Calculated properties

monoclinic Zn2RbP3O10 (C2/c)
functional: HSE06
calculated bandgap: 6.31 eV

CsCaPSe4 (P21/m)
functional: HSE06
calculated bandgap: 2.57 eV

tetragonal Mg3La2Ba (P4/mmm)
functional: r2SCAN
calculated bandgap: 0.00 eV

monoclinic V4OF11 (C2)
functional: HSE06
calculated bandgap: 2.03 eV

rhombohedral PbK3Rb3Br8 (R-3m)
functional: r²SCAN+rVV10
calculated bandgap: 4.28 eV

monoclinic C3H16N6O2S3 (C2/c)
functional: HSE06
calculated bandgap: 4.85 eV

tetragonal RuSc2Ge (P4/mmm)
functional: HSE06
calculated bandgap: 0.00 eV

Rb2CaCl3F (Immm)
functional: HSE06
calculated bandgap: 6.58 eV

La6MgSn2S14 (P3)
functional: HSE06
calculated bandgap: 3.04 eV

LuO(OH) (P21/m)
functional: HSE06
calculated bandgap: 5.59 eV

monoclinic Mo2GaNaO8 (C2/c)
functional: r2SCAN
calculated bandgap: 4.11 eV

Sr4Ca5 (I4/mmm)
functional: r2SCAN
calculated bandgap: 0.00 eV

tetragonal Mn2Na2O3 (P4_32_12)
functional: HSE06
calculated bandgap: 2.10 eV

monoclinic TaLaBa2O6 (P2_1/c)
functional: HSE06
calculated bandgap: 5.11 eV

monoclinic Cr2Tl3SbSe6 (C2/m)
functional: r²SCAN+rVV10
calculated bandgap: 0.00 eV

monoclinic C4HF3N2O (P2_1/c)
functional: HSE06
calculated bandgap: 4.18 eV

rhombohedral LiNa4Br5 (R-3m)
functional: r²SCAN+rVV10
calculated bandgap: 5.09 eV

tetragonal BiPt9Mg2 (P4/mmm)
functional: r2SCAN
calculated bandgap: 0.00 eV

monoclinic C4H12Cl4S2Sn (P2_1/c)
functional: r²SCAN+rVV10
calculated bandgap: 3.09 eV

LiAgF4 (C2/c)
functional: HSE06
calculated bandgap: 3.40 eV

monoclinic AgNaCl5 (C2/c)
functional: HSE06
calculated bandgap: 0.00 eV

monoclinic PbP2O7 (P2_1)
functional: HSE06
calculated bandgap: 3.65 eV

rhombohedral Ga2NiBa (R-3m)
functional: r2SCAN
calculated bandgap: 0.00 eV

monoclinic Cu3CoO6H6Cl2 (C2/m)
functional: r²SCAN+U
calculated bandgap: 1.94 eV